Calculated properties

Crystal; Case; Theory; Remark; Result
decomposition of CH3OH* to CH3O* + H* over Mo(110) in the presence of coadsorbed cyclopentadienyl (Cp) at 2.3 nm⁻²; 1.75 nm² cell; harmonic transition-state theory on RPBE//rev-vdW-DF2; the barrier may be too high, as the path starts above the reactants' lowest state; log10 of the backward rate constant in s⁻¹ (300 °C, per site at unit coverages) -1.2
dissociation step H2(a) → 2 H(a) on Ru(0001) bearing an adlayer of 1.3 EtCp per square nanometre; 1.59 nm² cell; harmonic transition-state theory on RPBE//rev-vdW-DF2; -; "log10 of the backward rate constant in s⁻¹ (300 °C, per site at unit coverages) 10.9; log10 of the reaction probability per collision from the gas (300 °C, if the layer doesn't block it) -0.5"